{"compound": "Bi3InSe6", "space_group": "R3m, No. 160", "method": "r²SCAN and r²SCAN+rVV10", "ordinary index of refraction no (E ⊥ c)": 3.944, "n (E ∥ c)": 3.247}
{"compound": "Ge3Te2Se", "space_group": "P3m1, No. 156", "method": "r²SCAN and r²SCAN+rVV10", "ordinary index of refraction no (E ⊥ c)": 6.004, "n (E ∥ c)": 5.345}
{"compound": "ErZnGa", "space_group": "P6_3mc, No. 186", "method": "r2SCAN", "volume [Å³ per atom]": 19.3}
{"compound": "AgIn5Se4S4", "space_group": "P-42m, No. 111", "system": "temp. 600 K", "method": "r²SCAN+rVV10", "a-axis κph within one 100 nm crystallite [W/mK]": 0.86, "phonon thermal conductivity in the b direction inside one 100 nm grain [W/mK]": 0.86, "c-axis lattice thermal conductivity of a single 100 nm grain [W/mK]": 0.35}
{"compound": "YBi(PO4)2", "space_group": "I-4m2, No. 119", "method": "r2SCAN", "Raman shift Δν̃ of the most intense peak [cm^-1]": 979, "% of total integrated Raman intensity in the dominant peak": 24, "absolute Raman scattering efficiency of the strongest line [×10⁻⁹ per cm per sr]": 50, "Raman scattering efficiency integrated over the whole spectrum [×10⁻⁹ per cm per sr]": 210, "average electronic contribution to the dielectric constant": 3.51}
{"compound": "BiAsTeSe2", "space_group": "R3m", "method": "r²SCAN and r²SCAN+rVV10", "static k value": 118.0}
{"compound": "Bi2MgO6", "space_group": "P4_2/mnm, No. 136", "system": "free carriers (electrons)", "method": "HSE06 + SOC", "absolute Seebeck coefficient S(T = 600 K) at doping level N = 1e+18 cm⁻³ [uV/K]": -388, "absolute Seebeck coefficient S(T = 600 K) at doping level N = 1e+19 cm⁻³ [uV/K]": -200, "absolute Seebeck coefficient S(T = 600 K) at doping level N = 1e+20 cm⁻³ [uV/K]": -65}
{"compound": "GaAl3N4", "space_group": "Pmn2_1, No. 31", "system": "N 1s core level, reference: TiN, in space group 225", "method": "r2SCAN", "binding energy with respect to the top of the valence band [eV]": 394.97, "core-level shift (CLS) [eV]": -2.20, "initial-state component of the XPS chemical shift [eV]": -3.63, "relaxation contribution to the binding energy shift [eV]": 1.42}
{"compound": "genthelvite (Zn4Be3Si3O12S)", "system": "temp. 600 K", "method": "r2SCAN", "50% thermal conductivity accumulation frequency at 100 nm grain size [cm^-1]": 72, "90% thermal conductivity accumulation frequency at 100 nm grain size [cm^-1]": 158}
{"compound": "ZnGeAsP", "space_group": "I2_12_12_1, No. 24", "system": "temp. 300 K", "method": "r2SCAN", "median heat-carrier MFP [nm]": 290, "median heat-carrier speed [km s⁻¹]": 2.8, "median lifetime of heat-carrying phonons [ps]": 82}
{"compound": "RbSb(SO4)F2", "space_group": "Pna2_1, No. 33", "method": "r2SCAN", "ω_max [cm^-1]": 1252, "highest long-wavelength LO phonon frequency ωLO [cm^-1]": 1252, "first moment of the normalized phonon density of states [cm^-1]": 375, "ΘD from the first moment of the phonon DOS [K]": 718, "largest gap in the phonon spectrum [cm^-1]": 289, "zero-point energy correction [meV/atom]": 69.7}
{"compound": "ZnS", "space_group": "P3m1, No. 156", "system": "temp. 600 K", "method": "r2SCAN", "50% thermal conductivity accumulation frequency at 100 nm grain size [cm^-1]": 68, "90% thermal conductivity accumulation frequency at 100 nm grain size [cm^-1]": 139}
{"compound": "Ba2TiSe2S2", "space_group": "I4/mmm", "method": "HSE06 + SOC", "Seebeck coefficient S of the undoped material at 300 K [uV/K]": -265, "Seebeck coefficient S of the undoped material at 600 K [uV/K]": -171, "Seebeck coefficient S of the undoped material at 900 K [uV/K]": -135}
{"compound": "HfZrTiNi2Pd2As4", "space_group": "Pm, No. 6", "method": "r²SCAN + SOC", "remark": "The undoped crystal's own electrons and holes change the coefficient by 10 μV/K or more up to 10²⁰ per cm³ at 300 K, up to 10²¹ at 600 K and up to 10²¹ at 900 K, and the second set's often at heavier doping and lower temperature too. Those values, of which some even have their sign reversed, hang on the overlap, and on giving electrons and holes the same relaxation time. r2SCAN can close a real gap. HSE06 gives these bands no gap", "ratio of electrical conductivity to relaxation time along the highest-conductivity axis at 300 K without doping [×10¹⁸ per Ω m s]": 20, "ratio of electrical conductivity to relaxation time along the highest-conductivity axis at 600 K without doping [×10¹⁸ per Ω m s]": 26, "ratio of electrical conductivity to relaxation time along the highest-conductivity axis at 900 K without doping [×10¹⁸ per Ω m s]": 33, "σ2/τ (undoped, 300 K) [×10¹⁸ per Ω m s]": 11, "σ2/τ (undoped, 600 K) [×10¹⁸ per Ω m s]": 16, "σ2/τ (undoped, 900 K) [×10¹⁸ per Ω m s]": 20}
{"compound": "MgGe2O5", "space_group": "P-1, No. 2", "system": "p-type conduction", "method": "r²SCAN + SOC", "absolute Seebeck coefficient S(T = 900 K) at doping level N = 1e+18 cm⁻³ [uV/K]": 826, "absolute Seebeck coefficient S(T = 900 K) at doping level N = 1e+19 cm⁻³ [uV/K]": 628, "absolute Seebeck coefficient S(T = 900 K) at doping level N = 1e+20 cm⁻³ [uV/K]": 430, "absolute Seebeck coefficient S(T = 900 K) at doping level N = 1e+21 cm⁻³ [uV/K]": 234}
{"compound": "NaLi3GeO4", "space_group": "I41/a", "system": "at 300 K", "method": "r2SCAN", "size of cubic forces relative to harmonic forces in per cent for classical thermal motion": 19, "Γ_4ph as a percentage of Γ_total for heat-carrying phonons": 11, "percentage contribution of tunneling to thermal conductivity": 41}
{"compound": "In2Ti2O7", "space_group": "C2/m, No. 12", "method": "r2SCAN", "root-mean-square displacement of In along one axis at 298 K [Å]": 0.076, "root-mean-square displacement of Ti along one axis at 298 K [Å]": 0.074, "root-mean-square displacement of O along one axis at 298 K [Å]": 0.102}
{"compound": "In2V2O7", "space_group": "Cm", "method": "r²SCAN+U and HSE06", "largest ωLO among the polar modes [cm^-1]": 843}
{"compound": "Sr5Te4S", "space_group": "I4/mmm, No. 139", "system": "p-type conduction", "method": "r²SCAN + SOC", "absolute Seebeck coefficient S(T = 600 K) at doping level N = 1e+18 cm⁻³ [uV/K]": 520, "absolute Seebeck coefficient S(T = 600 K) at doping level N = 1e+19 cm⁻³ [uV/K]": 325, "absolute Seebeck coefficient S(T = 600 K) at doping level N = 1e+20 cm⁻³ [uV/K]": 154, "absolute Seebeck coefficient S(T = 600 K) at doping level N = 1e+21 cm⁻³ [uV/K]": 55}
{"compound": "chalcopyrite MgGeSb2", "method": "r²SCAN and r²SCAN+rVV10", "remark": "signs depend on the cell's orientation", "bare electronic contribution to r63 [pm/V]": -8.98, "bare electronic contribution to r41 [pm/V]": -8.20}
{"compound": "SrV2O5", "space_group": "Pmmn", "method": "r²SCAN+U", "average phonon frequency of the Sr atoms [cm^-1]": 141, "average phonon frequency of the V atoms [cm^-1]": 365, "average phonon frequency of the O atoms [cm^-1]": 438}
{"compound": "ZrTa(PO4)3", "space_group": "R3c, No. 161", "method": "r2SCAN", "root-mean-square displacement of zirconium along the c axis at 298 K [Å]": 0.072, "root mean square atomic displacement (Zr, ⊥ c, 298 K) [Å]": 0.067, "root-mean-square displacement of tantalum along the c axis at 298 K [Å]": 0.066, "root mean square atomic displacement (Ta, ⊥ c, 298 K) [Å]": 0.061, "root-mean-square displacement of phosphorus along the c axis at 298 K [Å]": 0.080, "root mean square atomic displacement (P, ⊥ c, 298 K) [Å]": 0.072}
{"compound": "SrYAgTe2Se", "space_group": "Cmcm, No. 63", "system": "p-type conduction", "method": "HSE06 + SOC", "absolute Seebeck coefficient S(T = 900 K) at doping level N = 1e+18 cm⁻³ [uV/K]": 604, "absolute Seebeck coefficient S(T = 900 K) at doping level N = 1e+19 cm⁻³ [uV/K]": 407, "absolute Seebeck coefficient S(T = 900 K) at doping level N = 1e+20 cm⁻³ [uV/K]": 220, "absolute Seebeck coefficient S(T = 900 K) at doping level N = 1e+21 cm⁻³ [uV/K]": 77}
{"compound": "Ba2LaAsO6", "space_group": "Fm-3m, No. 225", "method": "r2SCAN", "average phonon frequency of the Ba atoms [cm^-1]": 95, "average phonon frequency of the La atoms [cm^-1]": 159, "average phonon frequency of the As atoms [cm^-1]": 304, "average phonon frequency of the O atoms [cm^-1]": 388}
{"compound": "CuCoSnS4", "space_group": "Imma, No. 74", "method": "r2SCAN", "volume [Å³ per atom]": 17.8}
{"compound": "Pb(SCN)2", "space_group": "C2/c", "method": "r²SCAN+rVV10", "average phonon frequency of the Pb atoms [cm^-1]": 60, "average phonon frequency of the C atoms [cm^-1]": 745, "average phonon frequency of the N atoms [cm^-1]": 538, "average phonon frequency of the S atoms [cm^-1]": 230}
{"compound": "Sc2(CN2)3", "space_group": "C2/m, No. 12", "system": "p-type conduction", "method": "HSE06 + SOC", "absolute Seebeck coefficient S(T = 600 K) at doping level N = 1e+18 cm⁻³ [uV/K]": 667, "absolute Seebeck coefficient S(T = 600 K) at doping level N = 1e+19 cm⁻³ [uV/K]": 469, "absolute Seebeck coefficient S(T = 600 K) at doping level N = 1e+20 cm⁻³ [uV/K]": 273, "absolute Seebeck coefficient S(T = 600 K) at doping level N = 1e+21 cm⁻³ [uV/K]": 96}
{"compound": "cubic double perovskite Sr2MgWO6", "system": "free carriers (electrons)", "method": "r²SCAN + SOC", "absolute Seebeck coefficient S(T = 600 K) at doping level N = 1e+18 cm⁻³ [uV/K]": -780, "absolute Seebeck coefficient S(T = 600 K) at doping level N = 1e+19 cm⁻³ [uV/K]": -582, "absolute Seebeck coefficient S(T = 600 K) at doping level N = 1e+20 cm⁻³ [uV/K]": -384, "absolute Seebeck coefficient S(T = 600 K) at doping level N = 1e+21 cm⁻³ [uV/K]": -187}
{"compound": "AlVO4", "space_group": "P-1, No. 2", "system": "p-type conduction", "method": "r²SCAN + SOC", "remark": "The holes are so heavy that they may hop rather than move in bands, which the calculation assumes", "absolute Seebeck coefficient S(T = 300 K) at doping level N = 1e+18 cm⁻³ [uV/K]": 699, "absolute Seebeck coefficient S(T = 300 K) at doping level N = 1e+19 cm⁻³ [uV/K]": 500, "absolute Seebeck coefficient S(T = 300 K) at doping level N = 1e+20 cm⁻³ [uV/K]": 302, "absolute Seebeck coefficient S(T = 300 K) at doping level N = 1e+21 cm⁻³ [uV/K]": 106}
{"compound": "CuCoAs2O7", "space_group": "P1", "method": "r²SCAN+U", "remark": "without LO-TO splitting", "highest Γ-point phonon frequency [cm^-1]": 950}
{"compound": "α-YSF", "space_group": "P4/nmm", "system": "at 600 K", "method": "r2SCAN", "size of cubic forces relative to harmonic forces in per cent for classical thermal motion": 19, "Γ_4ph as a percentage of Γ_total for heat-carrying phonons": 12, "percentage contribution of tunneling to thermal conductivity": 12}
{"compound": "NdYbS3", "space_group": "Cmcm, No. 63", "system": "temp. 300 K", "method": "r2SCAN", "frequency ω at which the normalized cumulative κL reaches 50% [cm^-1]": 48, "frequency ω at which the normalized cumulative κL reaches 90% [cm^-1]": 124}